Calculated properties

## Cu<sub>3</sub>S<sub>3</sub>Sc in R-3
MACE-MPA-0 (machine-learned potential) results
enthalpy of formation: -0.79 eV atom⁻¹

## SrCaTi2O6 in Fm-3m
DFT (PBEsol) results
lattice parameter a: 7.742 Å
theoretical density: 4.573 g/cm³
⟨d<sub>NN</sub>⟩: 2.096 Å

## O<sub>2</sub>PbZn in P4mm
rev-vdW-DF2 results
remark: doubtful
effective mass of electrons: 0.76 m_0

## CoGe<sub>4</sub>Ni<sub>2</sub>Pd in Pm, -0.75% axial strain in the [100] direction
DFT (PBE) results
calculated E<sub>gap</sub>: 0.00 eV

## Ni2As2S3Se3 in R3
rev-vdW-DF2 results
density of states within about 0.2 eV of the Fermi energy: 0.688 states/eV per atom

## As<sub>2</sub>BaMn<sub>2</sub> in I4/mmm, +1% (110) biaxial strain
DFT (PBEsol) results
magnetic moment: 0.00 μ_B/atom

## GePb in P-3m1
PET-MAD-S 1.6 (machine-learned potential) results
enthalpy of formation: 0.21 eV atom⁻¹

## ordered Hf<sub>0.5</sub>Zr<sub>0.25</sub>Ti<sub>0.25</sub>O<sub>2</sub> in C2/m
r2SCAN+rVV10 results
remark: doubtful: it includes the strain energy of another functional's geometry
enthalpy of formation: -3.68 eV atom⁻¹